Simulation summary

C40 MoSi$_2$, Cu$_{\mathrm{Mo}}$, substitution level 1/9
functional: r2SCAN
unit-cell parameter a: 4.603 Å
lattice parameter c: 6.538 Å
⟨d$_{NN}$⟩ (dopant site, 10-fold coordination): 2.619 Å
relative change in mean atomic volume: 0.538 %

BaCaCdPBi in Cmc21
functional: SevenNet-0 (machine-learned potential)
compression modulus: 31 GPa

corundum-type In$_2$O$_3$ in R-3c, #167, Ca$_{\mathrm{In}}$, substitution level 1/16
functional: r2SCAN
total magnetization of the cell: 1 μB
maximum site-projected spin moment: 0.086 μB

monoclinic HfTaSSe$_3$ in Pm, #6, atomically thin sheet, 2 layers thick
functional: TM
remark: doubtful
work function Φ: 5.0 eV

TiMo3N4 in P63/mmc
functional: WC
remark: doubtful: it includes the strain energy of another functional's geometry
E$_f$: -0.9 eV atom⁻¹

tetragonal Ta$_2$Ni$_4$AlGe$_5$ in I4/mmm, #139
functional: HSEsol
electronic density of states near the Fermi level (within about 0.4 eV): 0.346 states/eV per atom

cubic PdAl$_2$ in Fm-3m, #225, Ca$_{\mathrm{Pd}}$, 7.69% Ca doping
functional: HSE06
electronic density of states near the Fermi level (within about 0.4 eV): 0.288 states/eV per atom

cubic ZrAu$_2$Ga(110) surface in Fm-3m, #225, 9.3 Å thick
functional: r2SCAN
work function Φ: 4.7 eV

Co3Cu in R-3m
functional: HISS
calculated bandgap energy: 0.0 eV

Ga4TeSe3 in P21/m, neutral Ga interstitial, 32-atom cell
functional: vdW-DF2
calculated maximum bandgap in the neighbourhood of the Fermi energy: 0.634 eV
calculated gap between the highest occupied and lowest unoccupied levels: 0.000 eV

tetragonal NbCuAl$_2$ in P4/mmm, #123, Vac$_{\mathrm{Cu}}^{×}$, calculated in a cell of 32 atoms
functional: HSE06
electronic density of states near the Fermi level (within about 0.4 eV): 0.222 states/eV per atom

tetragonal Si$_2$C(110) surface in I4$_1$/amd, #141, 6.9 Å thick
functional: r2SCAN
work function Φ: 5.1 eV

Y3SeS2 in P-3m1, Hf substituting for Y (next to 6 S), 1 in 12
functional: HSE06
substitutional energy: 2.2 eV

3R-CaGe$_2$(11-20) surface, 9.9 Å thick
functional: r²SCAN+rVV10
electronic density of states near the Fermi level (within about 0.2 eV): 0.519 states/eV per atom

MgZr2Al in P4/mmm, neutral Al-on-Mg antisite, 36-atom cell
functional: PBEsol
electronic density of states near the Fermi level (within about 0.4 eV): 0.744 states/eV per atom

monoclinic Pt$_2$Te$_3$ in C2/m, #12, W$_{\mathrm{Pt}}$ (next to 3 Pt and 3 Te), substitution level 1/12
functional: TM
remark: doubtful: it includes the strain energy of another functional's geometry
substitutional energy: 1.9 eV

trigonal RuCoCu(10-10) surface in P-3m1, #164, 8.9 Å thick
functional: PBEsol
surface formation energy: 2.6 J m-2

hexagonal ordered GaSe$_{0.25}$S$_{0.75}$ in P-6m2, #187, Zn$_{\mathrm{Ga}}$ (site 4 of 4), substitution level 1/24
functional: r²SCAN+D3(BJ)
remark: doubtful
total magnetization of the cell: 0.125 μB
maximum site-projected spin moment: 0.017 μB

monoclinic Sr$_5$AgO$_6$(010) surface in C2/m, #12, 10.5 Å thick
functional: HSE06
work function Φ: 2.6 eV

monoclinic YSc$_4$AlN$_6$ in C2/m, #12
functional: LDA
remark: doubtful: it includes the strain energy of another functional's geometry
E$_f$: -2.1 eV atom⁻¹

hexagonal LaAuSi in P6$_3$mc, #186, Vac$_{\mathrm{La}}^{×}$, calculated in a cell of 24 atoms
functional: PBEsol
electronic density of states near the Fermi level (within about 0.4 eV): 0.645 states/eV per atom

h-WO$_3$ in P6/mmm, #191, Hf$_{\mathrm{W}}$, 11.1% Hf doping
functional: r2SCAN
total magnetization of the cell: 2 μB
maximum site-projected spin moment: 0.265 μB

tetragonal Zr$_2$Ir$_3$PtSi$_4$ in P-4m2, #115, Pt$_{\mathrm{Ir}}^{×}$ (5-fold site), 30-atom cell, chemical potentials of the pure elements
functional: PET-OMat-S (machine-learned potential)
formation enthalpy: -0.1 eV

tetragonal Mg$_2$Zr$_2$PdAuIn$_2$ in P-4m2, #115
functional: r2SCAN
D$_{calc}$: 8.027 g/cc
⟨d$_{NN}$⟩: 2.942 Å
mean interatomic distance between palladium and its 8 nearest neighbouring atoms: 2.936 Å
mean interatomic distance between gold and its 8 nearest neighbouring atoms: 2.963 Å